DFT results

crystal & space group & case & functional & remark & result \\
\hline
4H-carborundum & P6_3mc & V_Si-O_C associate, on the hexagonal site of C and the quasi-cubic site of Si, net spin 2 μB at charge 0 and 1 μB at charge -1 & DFT-HSE06 & such energies were too low in their lab check & classical (Franck-Condon) emission energy for radiative electron capture at charge 0 0.84 eV; Franck-Condon photoionization energy for electron release from charge -1 1.50 eV; vertical emission energy for radiative hole capture at charge state -1 1.64 eV; vertical photoionisation energy for hole release from charge state 0 2.30 eV \\
diamond cubic Si & Fd-3m & Zn on Si's site, net spin 2 μB at charge 0 and 1 μB at charge -1 & DFT-HSE06 & the spin is unsure; such energies were too low in their lab check & classical (Franck-Condon) emission energy for radiative electron capture at charge 0 0.69 eV; vertical photoionisation energy for hole release from charge state 0 0.45 eV \\
monoclinic hafnium(IV) oxide & - & V_O-La_Hf associate, on the O site with 3 Hf neighbours at a mean 2.08 Å, net spin 0 μB at charge -1 and 1 μB at charge -2 & DD-r2SCAN & the host also self-traps holes; such values missed their lab check & vertical emission energy for radiative hole capture at charge state -2 5.13 eV \\
β-Si3N4 & P63/m & Pt on Si's site, net spin 1 μB at charge +1 and 0 μB at charge 0 & DFT-HSE06 & such energies were too low in their lab check & classical (Franck-Condon) emission energy for radiative electron capture at charge +1 4.31 eV; Franck-Condon photoionization energy for electron release from charge 0 5.52 eV; vertical emission energy for radiative hole capture at charge state 0 0.25 eV; vertical photoionisation energy for hole release from charge state +1 1.46 eV \\
monoclinic gallium sesquioxide & - & N_i defect, net spin 1 μB at charge 0 and 0 μB at charge -1, in a metastable form at charge 0 & DFT-r2SCAN & the host also self-traps holes; such energies were too low in their lab check & vertical emission energy for radiative hole capture at charge state -1 0.57 eV \\
bixbyite diindium trioxide & Ia-3 & Be_In defect, on the In site with 6 O neighbours at a mean 2.19 Å, net spin 1 μB at charge 0 and 0 μB at charge -1 & DFT-HSE06 & the same atoms are lower as another defect; such energies were too low in their lab check & classical (Franck-Condon) emission energy for radiative electron capture at charge 0 0.31 eV; Franck-Condon photoionization energy for electron release from charge -1 2.37 eV \\
wurtzite aluminium nitride & - & B_Al defect, net spin 1 μB at charge +1 and 0 μB at charge 0 & DFT-HSE06 & such energies were too low in their lab check & classical (Franck-Condon) emission energy for radiative electron capture at charge +1 3.57 eV; vertical photoionisation energy for hole release from charge state +1 2.02 eV \\
monoclinic zirconium(IV) oxide & P2_1/c & F_i defect, net spin 2 μB at charge +1 and 1 μB at charge 0, in a metastable form at charge 0 & DFT-r2SCAN & the same atoms are lower as another defect; such energies were too low in their lab check & classical (Franck-Condon) emission energy for radiative electron capture at charge +1 2.93 eV \\
α-quartz silicon(IV) oxide & - & V_O defect, net spin 0 μB at charge +2 and 1 μB at charge +1 & HISS & one charge is never the lowest (negative U); such values missed their lab check & classical (Franck-Condon) emission energy for radiative electron capture at charge +2 1.89 eV; Franck-Condon photoionization energy for electron release from charge +1 7.37 eV; vertical emission energy for radiative hole capture at charge state +1 1.60 eV; vertical photoionisation energy for hole release from charge state +2 7.09 eV \\
HfZrO4 & Pc & Pt on Hf's site, net spin 1 μB at charge -1 and 0 μB at charge -2, in a metastable form at charge -1 & DD-r2SCAN & the host also self-traps holes; such values missed their lab check & vertical emission energy for radiative hole capture at charge state -2 1.34 eV; vertical photoionisation energy for hole release from charge state -1 3.77 eV \\
alpha-gallium mononitride & - & V_Ga-F_N associate, net spin 1 μB at charge 0 and 0 μB at charge -1 & DD-r2SCAN & such values missed their lab check & classical (Franck-Condon) emission energy for radiative electron capture at charge 0 1.18 eV; Franck-Condon photoionization energy for electron release from charge -1 2.47 eV; vertical emission energy for radiative hole capture at charge state -1 1.22 eV; vertical photoionisation energy for hole release from charge state 0 2.51 eV \\